DFT results

Compound, Symmetry, Theory, MLIP atomic volume at 300 K with phonon contributions [Å³/atom]
GaAl₂V₃O₁₂, "C2, No. 5", "a learned potential, at 300 K with vibrations, on a structure that the potential relaxed and DFT didn't", 15.20